| Compound | Symmetry | System | Theory | Result | experiment |
|---|---|---|---|---|---|
| MgCN$_2$ | I$\bar{4}$2d | - | PET-OMAD-S (machine-learned potential) | average volume per atom 14 Å3/atom | - |
| CdAuF$_5$ | P$\bar{1}$ | -1.5% biaxial strain in the (001) plane | r²SCAN | hole conductivity effective mass (directional harmonic mean) 1.889 m_e; strain energy 1.670 meV per atom; avg. in-plane stress (+ = tension) -1.140 GPa | - |
| cubic perovskite SrFeO3 | Pm-3m | +1% biaxial strain in the (001) plane | r²SCAN | density of states within about 0.2 eV of the Fermi energy 0.158 states/eV per atom; spin polarisation in the vicinity of the Fermi level 22.72 %; largest local magnetic moment (spin contribution) 3.388 μ_B; strain energy 1.734 meV per atom; avg. in-plane stress (+ = tension) 2.794 GPa | unstrained SrFeO3 (perovskite, Pm-3m): ordered moment = 2.7 μB (for Fe, 77 K, helical spin structure) |
| GaAl$_3$P$_3$Bi | R3m | - | TASK | conduction-band effective mass 0.27 m_e | - |
| K$_2$CdSi | Cmcm | - | r2SCAN0 | theoretical E$_g$ 1.2 eV | - |
| Co2Cu3In5 | P3m1 | - | MS-B86bl | theoretical E$_g$ 0.0 eV | - |
| Fe$_2$NiSn | P4/mmm | - | PBEsol | average volume per atom 13 Å3/atom | - |
| Co4FePtNi12 | P-1 | +2% uniaxial strain along [100], other dimensions held | HSE12 | net magnetization 1.2 μB/atom | - |
| ordered In$_{0.5}$Ga$_{0.5}$N | P3m1 | - | AM05 | enthalpy of formation -0.3 eV per atom | - |
| EuHg | Pm$\bar{3}$m | started as CsCl type | PET-OMat-S (machine-learned potential) | enthalpy of formation -0.6 eV per atom | - |
| ordered SiAs$_{0.5}$P$_{0.5}$ | Amm2 | - | PET-MAD-S 1.6 (machine-learned potential) | incompressibility 90 GPa | - |
| ordered Ge$_{0.4}$Si$_{0.6}$ | Imma | - | r2SCAN0 | theoretical E$_g$ 1.7 eV | - |